Simulation summary

Task: estimate the r²SCAN result for P replacing W at the (211) twin in C11b-structured WSi<sub>2</sub> (one solute per 0.85 nm² of boundary area) (remark: not checked against measurements; the solute relaxes over 1 Å off that site).
Answer: min E<sub>seg</sub> vs. substitutional solute in bulk WSi<sub>2</sub> (E<sub>seg</sub> < 0: segregation favored) -2.57 eV